Relaxed structures from a DFT study of NH2 adsorbed on β-Si3N4(0001) with 6.0 Cl and 6.0 NH per nm²

They can include metastable forms and reference structures, such as a clean host or a free molecule. Learned potentials proposed many of the starting structures, and made any amorphous part.

A slab (Cl9H29N61Si45, net moment 1 μB), relaxed in r2SCAN+rVV10 with the first 60 atoms held:
144
Lattice="13.1581 0 0 -6.5791 11.3953 0 0 0 26" pbc="T T F"
H 10.907 0.976 5
H 6.859 1.361 5
H 1.971 1.461 5
H 4.328 4.775 5
H 0.28 5.159 5
H 8.55 5.26 5
H -2.251 8.573 5
H 6.859 8.957 5
H 1.971 9.058 5
H 4.546 1.866 5.36
H -0.657 2.727 5.36
H 9.268 3.005 5.359
H -2.033 5.664 5.36
H 5.922 6.525 5.36
H 2.689 6.803 5.359
H 4.546 9.463 5.36
H -0.657 10.323 5.36
H -3.89 10.602 5.359
N 8.772 0 6.197
Si 10.487 0.212 6.197
Si 7.731 1.379 6.197
Si 1.52 2.207 6.197
N -0.203 2.392 6.197
N 4.609 2.426 6.197
N 8.752 2.779 6.197
N 2.193 3.798 6.197
Si 3.908 4.011 6.197
Si 1.152 5.177 6.197
Si 8.099 6.006 6.197
N -1.97 6.225 6.197
N 6.376 6.191 6.197
N 2.173 6.577 6.197
N -4.386 7.597 6.197
Si -2.672 7.809 6.197
Si 7.731 8.975 6.197
Si 1.52 9.804 6.197
N -0.203 9.989 6.197
N 4.609 10.023 6.197
N -4.406 10.375 6.197
N 4.386 0 7.649
N 10.985 1.02 7.649
N 1.97 1.372 7.649
N 6.782 1.406 7.649
Si 5.059 1.591 7.649
Si -1.152 2.42 7.649
Si 9.251 3.586 7.649
N -2.193 3.799 7.649
N 4.406 4.818 7.649
N 0.203 5.205 7.649
N 8.549 5.171 7.649
Si -1.52 5.389 7.649
Si 5.427 6.218 7.649
Si 2.672 7.384 7.649
N 4.386 7.597 7.649
N -2.173 8.617 7.649
N 1.97 8.969 7.649
N 6.782 9.003 7.649
Si 5.059 9.188 7.649
Si -1.152 10.017 7.649
Si -3.908 11.183 7.649
Si 10.486 0.201 9.097
Si 7.734 1.385 9.1
Si 1.513 2.208 9.1
N -0.213 2.385 9.091
N 4.62 2.417 9.1
N 8.751 2.789 9.091
N 2.196 3.797 9.105
Si 3.913 4.001 9.101
Si 1.162 5.183 9.096
Si 8.089 6.011 9.097
N -1.961 6.219 9.091
N 6.361 6.19 9.1
N 2.179 6.59 9.1
N -4.386 7.6 9.107
Si -2.668 7.803 9.1
Si 7.737 8.986 9.101
Si 1.508 9.805 9.101
N -0.217 9.984 9.1
N 4.618 10.012 9.1
N -4.402 10.389 9.1
N 2.19 11.394 9.107
N 10.968 1.016 10.548
Si -1.171 2.41 10.539
Si 9.254 3.606 10.538
N 0.212 5.193 10.546
N 8.555 5.185 10.548
Si -1.503 5.372 10.535
N 4.386 0 10.627
N 1.967 1.38 10.56
N 6.79 1.406 10.56
Si 5.071 1.584 10.562
N -2.193 3.796 10.602
N 4.399 4.808 10.562
Si 5.416 6.207 10.562
Si 2.666 7.401 10.562
N 4.386 7.598 10.649
N -2.177 8.608 10.562
N 1.961 8.981 10.564
N 6.796 9.006 10.564
Si 5.075 9.185 10.563
Si -1.165 10.01 10.561
Si -3.907 11.198 10.561
N -0.166 2.425 11.903
N 4.558 2.447 11.94
N 8.766 2.729 11.902
N -2.023 6.231 11.899
N 6.438 6.2 11.924
N 2.146 6.522 11.925
N -0.166 10.019 11.941
N 4.57 10.073 11.926
N -4.393 10.323 11.94
Si 10.46 0.218 11.993
Si 7.755 1.384 11.995
Si 1.505 2.23 11.994
Si 3.885 3.996 12.001
Si 1.158 5.155 11.991
Si 8.116 6.024 11.993
Si -2.68 7.778 11.991
Si 7.758 8.967 12.003
Si 1.513 9.831 12.003
N 8.765 0.006 12.068
N 2.19 3.795 12.061
N -4.378 7.598 12.069
H 4.505 1.88 12.782
H -0.63 2.66 12.771
H 9.201 3.014 12.77
H -1.995 5.71 12.766
H 5.982 6.466 12.787
H 2.61 6.778 12.787
H 4.56 9.543 12.788
H -0.637 10.363 12.773
H -3.859 10.559 12.772
Cl 10.974 1.093 13.796
Cl 1.873 1.384 13.83
Cl 6.827 1.513 13.826
Cl 4.391 4.886 13.8
Cl 8.614 5.14 13.796
Cl 0.142 5.16 13.794
Cl -2.095 8.47 13.845
Cl 2.026 8.95 13.806
Cl 6.738 8.966 13.805
N -2.202 11.172 14.491
H -2.993 10.975 15.113
H -1.383 11.063 15.1

A slab (Cl9H29N61Si45, net moment 1 μB), relaxed in r2SCAN+rVV10 with the first 60 atoms held:
144
Lattice="13.1581 0 0 -6.5791 11.3953 0 0 0 26" pbc="T T F"
H 10.907 0.976 5
H 6.859 1.361 5
H 1.971 1.461 5
H 4.328 4.775 5
H 0.28 5.159 5
H 8.55 5.26 5
H -2.251 8.573 5
H 6.859 8.957 5
H 1.971 9.058 5
H 4.546 1.866 5.36
H -0.657 2.727 5.36
H 9.268 3.005 5.359
H -2.033 5.664 5.36
H 5.922 6.525 5.36
H 2.689 6.803 5.359
H 4.546 9.463 5.36
H -0.657 10.323 5.36
H -3.89 10.602 5.359
N 8.772 0 6.197
Si 10.487 0.212 6.197
Si 7.731 1.379 6.197
Si 1.52 2.207 6.197
N -0.203 2.392 6.197
N 4.609 2.426 6.197
N 8.752 2.779 6.197
N 2.193 3.798 6.197
Si 3.908 4.011 6.197
Si 1.152 5.177 6.197
Si 8.099 6.006 6.197
N -1.97 6.225 6.197
N 6.376 6.191 6.197
N 2.173 6.577 6.197
N -4.386 7.597 6.197
Si -2.672 7.809 6.197
Si 7.731 8.975 6.197
Si 1.52 9.804 6.197
N -0.203 9.989 6.197
N 4.609 10.023 6.197
N -4.406 10.375 6.197
N 4.386 0 7.649
N 10.985 1.02 7.649
N 1.97 1.372 7.649
N 6.782 1.406 7.649
Si 5.059 1.591 7.649
Si -1.152 2.42 7.649
Si 9.251 3.586 7.649
N -2.193 3.799 7.649
N 4.406 4.818 7.649
N 0.203 5.205 7.649
N 8.549 5.171 7.649
Si -1.52 5.389 7.649
Si 5.427 6.218 7.649
Si 2.672 7.384 7.649
N 4.386 7.597 7.649
N -2.173 8.617 7.649
N 1.97 8.969 7.649
N 6.782 9.003 7.649
Si 5.059 9.188 7.649
Si -1.152 10.017 7.649
Si -3.908 11.183 7.649
Si 10.487 0.201 9.097
Si 7.735 1.385 9.1
Si 1.513 2.207 9.1
N -0.212 2.385 9.091
N 4.62 2.417 9.1
N 8.752 2.789 9.091
N 2.196 3.797 9.107
Si 3.913 4 9.101
Si 1.162 5.183 9.097
Si 8.088 6.012 9.096
N -1.959 6.221 9.092
N 6.361 6.188 9.1
N 2.179 6.59 9.1
N -4.386 7.6 9.105
Si -2.668 7.804 9.1
Si 7.736 8.985 9.101
Si 1.508 9.804 9.101
N -0.217 9.985 9.1
N 4.616 10.011 9.1
N -4.403 10.389 9.1
N 2.19 11.394 9.108
N 10.969 1.018 10.548
Si -1.171 2.413 10.539
Si 9.257 3.609 10.535
N 0.214 5.192 10.548
N 8.555 5.185 10.546
Si -1.501 5.378 10.539
N 4.386 0.001 10.628
N 1.967 1.38 10.56
N 6.792 1.407 10.562
Si 5.072 1.583 10.561
N -2.191 3.8 10.603
N 4.399 4.805 10.564
Si 5.415 6.206 10.562
Si 2.666 7.4 10.563
N 4.385 7.596 10.649
N -2.179 8.61 10.559
N 1.96 8.98 10.564
N 6.794 9.003 10.562
Si 5.074 9.183 10.562
Si -1.166 10.01 10.561
Si -3.908 11.197 10.562
N -0.167 2.428 11.903
N 4.565 2.444 11.942
N 8.773 2.73 11.899
N -2.017 6.241 11.903
N 6.436 6.194 11.925
N 2.149 6.518 11.925
N -0.165 10.027 11.94
N 4.569 10.072 11.924
N -4.399 10.321 11.939
Si 10.463 0.218 11.993
Si 7.763 1.387 11.991
Si 1.504 2.226 11.995
Si 3.887 3.992 12.003
Si 1.16 5.151 11.993
Si 8.115 6.022 11.991
Si -2.684 7.786 11.994
Si 7.754 8.964 12.001
Si 1.513 9.832 12.003
N 8.767 0.006 12.069
N 2.192 3.789 12.068
N -4.382 7.596 12.061
H 4.506 1.866 12.775
H -0.631 2.663 12.77
H 9.208 3.015 12.767
H -1.99 5.721 12.77
H 5.983 6.469 12.787
H 2.613 6.776 12.788
H 4.565 9.544 12.787
H -0.636 10.372 12.772
H -3.882 10.558 12.781
Cl 10.979 1.091 13.796
Cl 1.86 1.357 13.825
Cl 6.871 1.55 13.846
Cl 4.394 4.878 13.805
Cl 8.618 5.14 13.794
Cl 0.145 5.159 13.796
Cl -2.137 8.529 13.83
Cl 2.024 8.949 13.805
Cl 6.731 8.957 13.8
N 4.593 0.105 14.498
H 4.286 0.867 15.112
H -1.416 10.909 15.113

A slab (Cl9H29N61Si45, net moment 1 μB), relaxed in r2SCAN+rVV10 with the first 60 atoms held:
144
Lattice="13.1581 0 0 -6.5791 11.3953 0 0 0 26" pbc="T T F"
H 10.907 0.976 5
H 6.859 1.361 5
H 1.971 1.461 5
H 4.328 4.775 5
H 0.28 5.159 5
H 8.55 5.26 5
H -2.251 8.573 5
H 6.859 8.957 5
H 1.971 9.058 5
H 4.546 1.866 5.36
H -0.657 2.727 5.36
H 9.268 3.005 5.359
H -2.033 5.664 5.36
H 5.922 6.525 5.36
H 2.689 6.803 5.359
H 4.546 9.463 5.36
H -0.657 10.323 5.36
H -3.89 10.602 5.359
N 8.772 0 6.197
Si 10.487 0.212 6.197
Si 7.731 1.379 6.197
Si 1.52 2.207 6.197
N -0.203 2.392 6.197
N 4.609 2.426 6.197
N 8.752 2.779 6.197
N 2.193 3.798 6.197
Si 3.908 4.011 6.197
Si 1.152 5.177 6.197
Si 8.099 6.006 6.197
N -1.97 6.225 6.197
N 6.376 6.191 6.197
N 2.173 6.577 6.197
N -4.386 7.597 6.197
Si -2.672 7.809 6.197
Si 7.731 8.975 6.197
Si 1.52 9.804 6.197
N -0.203 9.989 6.197
N 4.609 10.023 6.197
N -4.406 10.375 6.197
N 4.386 0 7.649
N 10.985 1.02 7.649
N 1.97 1.372 7.649
N 6.782 1.406 7.649
Si 5.059 1.591 7.649
Si -1.152 2.42 7.649
Si 9.251 3.586 7.649
N -2.193 3.799 7.649
N 4.406 4.818 7.649
N 0.203 5.205 7.649
N 8.549 5.171 7.649
Si -1.52 5.389 7.649
Si 5.427 6.218 7.649
Si 2.672 7.384 7.649
N 4.386 7.597 7.649
N -2.173 8.617 7.649
N 1.97 8.969 7.649
N 6.782 9.003 7.649
Si 5.059 9.188 7.649
Si -1.152 10.017 7.649
Si -3.908 11.183 7.649
Si 10.487 0.202 9.097
Si 7.735 1.385 9.099
Si 1.513 2.207 9.1
N -0.213 2.386 9.092
N 4.62 2.417 9.1
N 8.753 2.789 9.091
N 2.195 3.797 9.106
Si 3.912 4.001 9.101
Si 1.161 5.183 9.097
Si 8.089 6.011 9.097
N -1.96 6.22 9.092
N 6.361 6.188 9.1
N 2.178 6.59 9.1
N -4.386 7.6 9.105
Si -2.668 7.803 9.1
Si 7.736 8.985 9.101
Si 1.508 9.805 9.101
N -0.217 9.986 9.101
N 4.617 10.012 9.099
N -4.403 10.389 9.1
N 2.191 11.394 9.107
N 10.969 1.019 10.548
Si -1.169 2.413 10.542
Si 9.256 3.607 10.539
N 0.213 5.192 10.548
N 8.556 5.184 10.547
Si -1.503 5.379 10.542
N 4.385 0.001 10.634
N 1.969 1.381 10.559
N 6.791 1.404 10.56
Si 5.072 1.584 10.561
N -2.191 3.8 10.609
N 4.397 4.809 10.561
Si 5.416 6.207 10.562
Si 2.666 7.399 10.562
N 4.385 7.596 10.649
N -2.181 8.612 10.558
N 1.964 8.981 10.562
N 6.793 9 10.56
Si 5.074 9.184 10.561
Si -1.165 10.01 10.562
Si -3.909 11.196 10.563
N -0.163 2.423 11.906
N 4.566 2.451 11.938
N 8.765 2.729 11.902
N -2.015 6.245 11.905
N 6.436 6.193 11.924
N 2.147 6.521 11.925
N -0.161 10.02 11.939
N 4.571 10.073 11.924
N -4.405 10.321 11.938
Si 10.464 0.219 11.992
Si 7.758 1.381 11.991
Si 1.508 2.226 11.995
Si 3.886 3.997 12.001
Si 1.159 5.153 11.992
Si 8.115 6.022 11.991
Si -2.686 7.79 11.994
Si 7.751 8.961 12
Si 1.518 9.831 12.001
N 8.768 0.005 12.066
N 2.191 3.792 12.065
N -4.383 7.595 12.06
H 4.511 1.884 12.778
H -0.626 2.664 12.772
H 9.203 3.011 12.769
H -1.991 5.725 12.773
H 5.983 6.468 12.786
H 2.61 6.779 12.788
H 4.569 9.545 12.787
H -0.629 10.337 12.782
H -3.9 10.562 12.785
Cl 10.976 1.093 13.796
Cl 1.896 1.358 13.817
Cl 6.844 1.514 13.835
Cl 4.392 4.881 13.804
Cl 8.619 5.141 13.795
Cl 0.144 5.158 13.796
Cl -2.144 8.557 13.82
Cl 2.028 8.95 13.804
Cl 6.729 8.954 13.799
N 4.582 0.093 14.746
H 4.312 0.882 15.345
H -1.402 10.917 15.355

A slab (Cl9H29N61Si45, net moment 1 μB), relaxed in r2SCAN+rVV10 with the first 60 atoms held:
144
Lattice="13.1581 0 0 -6.5791 11.3953 0 0 0 26" pbc="T T F"
H 10.907 0.976 5
H 6.859 1.361 5
H 1.971 1.461 5
H 4.328 4.775 5
H 0.28 5.159 5
H 8.55 5.26 5
H -2.251 8.573 5
H 6.859 8.957 5
H 1.971 9.058 5
H 4.546 1.866 5.36
H -0.657 2.727 5.36
H 9.268 3.005 5.359
H -2.033 5.664 5.36
H 5.922 6.525 5.36
H 2.689 6.803 5.359
H 4.546 9.463 5.36
H -0.657 10.323 5.36
H -3.89 10.602 5.359
N 8.772 0 6.197
Si 10.487 0.212 6.197
Si 7.731 1.379 6.197
Si 1.52 2.207 6.197
N -0.203 2.392 6.197
N 4.609 2.426 6.197
N 8.752 2.779 6.197
N 2.193 3.798 6.197
Si 3.908 4.011 6.197
Si 1.152 5.177 6.197
Si 8.099 6.006 6.197
N -1.97 6.225 6.197
N 6.376 6.191 6.197
N 2.173 6.577 6.197
N -4.386 7.597 6.197
Si -2.672 7.809 6.197
Si 7.731 8.975 6.197
Si 1.52 9.804 6.197
N -0.203 9.989 6.197
N 4.609 10.023 6.197
N -4.406 10.375 6.197
N 4.386 0 7.649
N 10.985 1.02 7.649
N 1.97 1.372 7.649
N 6.782 1.406 7.649
Si 5.059 1.591 7.649
Si -1.152 2.42 7.649
Si 9.251 3.586 7.649
N -2.193 3.799 7.649
N 4.406 4.818 7.649
N 0.203 5.205 7.649
N 8.549 5.171 7.649
Si -1.52 5.389 7.649
Si 5.427 6.218 7.649
Si 2.672 7.384 7.649
N 4.386 7.597 7.649
N -2.173 8.617 7.649
N 1.97 8.969 7.649
N 6.782 9.003 7.649
Si 5.059 9.188 7.649
Si -1.152 10.017 7.649
Si -3.908 11.183 7.649
N 8.771 0 9.106
Si 10.488 0.205 9.098
Si 7.736 1.384 9.098
Si 1.513 2.208 9.099
N -0.214 2.388 9.096
N 4.618 2.418 9.098
N 8.755 2.789 9.096
N 2.193 3.798 9.105
Si 3.91 4.003 9.099
Si 1.158 5.182 9.098
Si 8.091 6.009 9.098
N -1.961 6.218 9.096
N 6.364 6.187 9.098
N 2.177 6.589 9.098
N -4.386 7.598 9.104
Si -2.669 7.803 9.099
Si 7.736 8.982 9.099
Si 1.511 9.806 9.099
N -0.215 9.986 9.099
N 4.617 10.014 9.098
N -4.404 10.388 9.099
N 10.969 1.024 10.55
N 0.208 5.189 10.55
N 8.56 5.182 10.549
N 4.385 0 10.644
N 1.978 1.383 10.553
N 6.787 1.394 10.552
Si 5.069 1.586 10.558
Si -1.162 2.413 10.553
Si 9.251 3.6 10.551
N -2.193 3.799 10.637
N 4.392 4.819 10.554
Si -1.508 5.384 10.553
Si 5.419 6.21 10.558
Si 2.669 7.396 10.559
N 4.386 7.596 10.648
N -2.187 8.619 10.552
N 1.978 8.981 10.554
N 6.788 8.99 10.553
Si 5.071 9.184 10.558
Si -1.163 10.009 10.559
Si -3.911 11.194 10.561
N -0.148 2.401 11.918
N 4.575 2.471 11.928
N 8.734 2.726 11.916
N 6.437 6.189 11.923
N -2.005 6.269 11.918
N 2.143 6.524 11.923
N -0.147 10.001 11.927
N 4.577 10.076 11.923
N -4.428 10.321 11.929
Si 10.466 0.22 11.992
Si 7.743 1.363 11.989
Si 1.529 2.223 11.995
Si 3.885 4.011 11.994
Si 1.157 5.154 11.992
Si 8.116 6.021 11.991
Si -2.69 7.81 11.995
Si 7.74 8.954 11.995
Si 1.531 9.823 11.994
N 8.772 0.002 12.062
N 2.192 3.798 12.06
N -4.385 7.595 12.059
H 4.535 1.925 12.78
H -0.606 2.661 12.782
H 9.188 2.992 12.78
H -1.998 5.743 12.782
H 5.983 6.463 12.785
H 2.604 6.784 12.786
H 4.581 9.549 12.787
H -0.609 10.268 12.788
H -3.954 10.572 12.789
Cl 10.969 1.097 13.797
Cl 2.021 1.35 13.794
Cl 6.753 1.393 13.803
Cl 4.388 4.892 13.8
Cl 8.625 5.144 13.796
Cl 0.145 5.152 13.797
Cl -2.186 8.673 13.794
Cl 2.04 8.948 13.801
Cl 6.723 8.944 13.797
N 4.588 0.118 15.543
H 4.5 1.039 15.991
H -1.209 11.083 16.051

A slab (Cl9H29N61Si45, net moment 1 μB), relaxed in r2SCAN+rVV10 with the first 60 atoms held:
144
Lattice="13.1581 0 0 -6.5791 11.3953 0 0 0 26" pbc="T T F"
H 10.907 0.976 5
H 6.859 1.361 5
H 1.971 1.461 5
H 4.328 4.775 5
H 0.28 5.159 5
H 8.55 5.26 5
H -2.251 8.573 5
H 6.859 8.957 5
H 1.971 9.058 5
H 4.546 1.866 5.36
H -0.657 2.727 5.36
H 9.268 3.005 5.359
H -2.033 5.664 5.36
H 5.922 6.525 5.36
H 2.689 6.803 5.359
H 4.546 9.463 5.36
H -0.657 10.323 5.36
H -3.89 10.602 5.359
N 8.772 0 6.197
Si 10.487 0.212 6.197
Si 7.731 1.379 6.197
Si 1.52 2.207 6.197
N -0.203 2.392 6.197
N 4.609 2.426 6.197
N 8.752 2.779 6.197
N 2.193 3.798 6.197
Si 3.908 4.011 6.197
Si 1.152 5.177 6.197
Si 8.099 6.006 6.197
N -1.97 6.225 6.197
N 6.376 6.191 6.197
N 2.173 6.577 6.197
N -4.386 7.597 6.197
Si -2.672 7.809 6.197
Si 7.731 8.975 6.197
Si 1.52 9.804 6.197
N -0.203 9.989 6.197
N 4.609 10.023 6.197
N -4.406 10.375 6.197
N 4.386 0 7.649
N 10.985 1.02 7.649
N 1.97 1.372 7.649
N 6.782 1.406 7.649
Si 5.059 1.591 7.649
Si -1.152 2.42 7.649
Si 9.251 3.586 7.649
N -2.193 3.799 7.649
N 4.406 4.818 7.649
N 0.203 5.205 7.649
N 8.549 5.171 7.649
Si -1.52 5.389 7.649
Si 5.427 6.218 7.649
Si 2.672 7.384 7.649
N 4.386 7.597 7.649
N -2.173 8.617 7.649
N 1.97 8.969 7.649
N 6.782 9.003 7.649
Si 5.059 9.188 7.649
Si -1.152 10.017 7.649
Si -3.908 11.183 7.649
N 8.775 -0.001 9.104
Si 10.492 0.204 9.101
Si 7.742 1.384 9.094
Si 1.51 2.212 9.098
N -0.217 2.391 9.099
N 4.616 2.419 9.087
N 8.758 2.792 9.099
N 2.192 3.801 9.115
Si 3.91 4.003 9.095
Si 1.157 5.189 9.104
Si 8.087 6.007 9.101
N -1.961 6.213 9.101
N 6.362 6.187 9.101
N 2.177 6.591 9.101
N 8.769 7.596 9.106
Si -2.672 7.798 9.097
Si 7.732 8.981 9.102
Si 1.513 9.804 9.101
N -0.214 9.982 9.094
N 4.619 10.015 9.099
N -4.412 10.389 9.094
N 6.789 1.395 10.542
Si 5.074 1.568 10.528
N -2.195 8.614 10.55
Si -1.169 10.003 10.544
Si -3.909 11.201 10.544
N 10.976 1.016 10.559
N 1.978 1.392 10.554
Si -1.161 2.411 10.562
Si 9.245 3.602 10.561
N 4.403 4.809 10.55
N 0.216 5.2 10.566
N 8.539 5.182 10.563
Si -1.505 5.386 10.564
Si 5.414 6.211 10.562
Si 2.669 7.4 10.565
N 4.386 7.597 10.633
N 1.971 8.98 10.559
N 6.787 8.995 10.56
Si 5.068 9.182 10.561
N -2.196 11.389 10.609
N -2.194 3.799 10.65
N -0.136 2.408 11.924
N 4.546 2.43 11.886
N 8.718 2.728 11.924
N -2.017 6.274 11.925
N 2.177 6.526 11.938
N -0.162 10.017 11.908
N 4.559 10.056 11.933
N -4.407 10.327 11.909
Si 10.461 0.207 11.999
Si 7.734 1.357 11.986
Si 1.541 2.234 11.997
Si 3.904 3.991 11.979
Si 1.174 5.175 12.009
Si 8.088 6.03 12.002
N 6.401 6.181 11.957
Si -2.708 7.814 11.992
Si 7.741 8.979 12.003
Si 1.513 9.824 12.001
N 8.766 0.002 12.058
N 2.21 3.81 12.114
N 8.754 7.6 12.065
H 4.513 1.883 12.736
H -0.592 2.687 12.783
H 9.197 2.969 12.782
H -2.011 5.749 12.79
H 5.948 6.598 12.774
H 2.709 6.748 12.783
H 4.521 9.503 12.783
H -0.629 10.23 12.779
H -3.961 10.6 12.775
N 4.499 4.586 13.523
H 5.496 4.558 13.698
Cl 10.969 1.099 13.794
Cl 2.046 1.342 13.802
Cl 6.711 1.377 13.79
Cl 8.594 5.145 13.809
Cl 0.142 5.169 13.803
Cl -2.196 8.691 13.794
Cl 1.923 8.982 13.819
Cl 6.782 9.058 13.813
H 3.98 4.269 14.334
Cl 4.308 6.803 14.448

A slab (Cl9H29N61Si45, net moment 1 μB), relaxed in r2SCAN+rVV10 with the first 60 atoms held:
144
Lattice="13.1581 0 0 -6.5791 11.3953 0 0 0 26" pbc="T T F"
H 10.907 0.976 5
H 6.859 1.361 5
H 1.971 1.461 5
H 4.328 4.775 5
H 0.28 5.159 5
H 8.55 5.26 5
H -2.251 8.573 5
H 6.859 8.957 5
H 1.971 9.058 5
H 4.546 1.866 5.36
H -0.657 2.727 5.36
H 9.268 3.005 5.359
H -2.033 5.664 5.36
H 5.922 6.525 5.36
H 2.689 6.803 5.359
H 4.546 9.463 5.36
H -0.657 10.323 5.36
H -3.89 10.602 5.359
N 8.772 0 6.197
Si 10.487 0.212 6.197
Si 7.731 1.379 6.197
Si 1.52 2.207 6.197
N -0.203 2.392 6.197
N 4.609 2.426 6.197
N 8.752 2.779 6.197
N 2.193 3.798 6.197
Si 3.908 4.011 6.197
Si 1.152 5.177 6.197
Si 8.099 6.006 6.197
N -1.97 6.225 6.197
N 6.376 6.191 6.197
N 2.173 6.577 6.197
N -4.386 7.597 6.197
Si -2.672 7.809 6.197
Si 7.731 8.975 6.197
Si 1.52 9.804 6.197
N -0.203 9.989 6.197
N 4.609 10.023 6.197
N -4.406 10.375 6.197
N 4.386 0 7.649
N 10.985 1.02 7.649
N 1.97 1.372 7.649
N 6.782 1.406 7.649
Si 5.059 1.591 7.649
Si -1.152 2.42 7.649
Si 9.251 3.586 7.649
N -2.193 3.799 7.649
N 4.406 4.818 7.649
N 0.203 5.205 7.649
N 8.549 5.171 7.649
Si -1.52 5.389 7.649
Si 5.427 6.218 7.649
Si 2.672 7.384 7.649
N 4.386 7.597 7.649
N -2.173 8.617 7.649
N 1.97 8.969 7.649
N 6.782 9.003 7.649
Si 5.059 9.188 7.649
Si -1.152 10.017 7.649
Si -3.908 11.183 7.649
N 8.771 0 9.105
Si 10.488 0.205 9.098
Si 7.735 1.384 9.099
Si 1.513 2.209 9.099
N -0.214 2.388 9.096
N 4.618 2.418 9.099
N 8.754 2.79 9.096
N 2.193 3.798 9.104
Si 3.91 4.003 9.099
Si 1.158 5.182 9.098
Si 8.091 6.008 9.098
N -1.962 6.218 9.096
N 6.364 6.188 9.098
N 2.176 6.589 9.098
N -4.386 7.598 9.105
Si -2.669 7.803 9.098
Si 7.736 8.982 9.099
Si 1.511 9.806 9.099
N -0.215 9.985 9.098
N 4.618 10.014 9.098
N -4.403 10.387 9.099
N 10.969 1.024 10.55
N 0.207 5.189 10.549
N 8.561 5.183 10.55
N 4.387 0.001 10.645
N 1.978 1.383 10.552
N 6.788 1.394 10.553
Si 5.071 1.588 10.561
Si -1.162 2.413 10.553
Si 9.25 3.598 10.553
N -2.193 3.798 10.637
N 4.391 4.82 10.553
Si -1.509 5.383 10.552
Si 5.418 6.21 10.558
Si 2.668 7.396 10.558
N 4.385 7.597 10.648
N -2.187 8.619 10.552
N 1.977 8.98 10.554
N 6.788 8.99 10.554
Si 5.071 9.184 10.559
Si -1.161 10.011 10.558
Si -3.909 11.196 10.559
N -0.147 2.4 11.918
N 4.574 2.473 11.929
N 8.732 2.726 11.918
N 6.437 6.192 11.923
N -2.006 6.268 11.916
N 2.141 6.525 11.923
N -0.147 9.996 11.927
N 4.578 10.076 11.923
N -4.425 10.321 11.927
Si 10.464 0.219 11.992
Si 7.739 1.363 11.995
Si 1.53 2.223 11.995
Si 3.884 4.013 11.995
Si 1.156 5.154 11.991
Si 8.115 6.021 11.992
Si -2.691 7.808 11.989
Si 7.741 8.956 11.994
Si 1.531 9.823 11.994
N 8.772 0.001 12.06
N 2.191 3.799 12.059
N -4.385 7.596 12.062
H 4.555 1.937 12.789
H -0.606 2.657 12.782
H 9.185 2.994 12.782
H -2.002 5.741 12.78
H 5.979 6.452 12.787
H 2.605 6.781 12.785
H 4.572 9.546 12.786
H -0.601 10.302 12.78
H -3.963 10.588 12.788
Cl 10.969 1.097 13.797
Cl 2.026 1.355 13.794
Cl 6.736 1.371 13.794
Cl 4.385 4.9 13.797
Cl 8.623 5.146 13.797
Cl 0.142 5.152 13.796
Cl -2.171 8.652 13.803
Cl 2.042 8.948 13.8
Cl 6.729 8.953 13.8
N -2.189 11.167 15.561
H -1.347 10.788 16.009
H -2.951 10.695 16.063
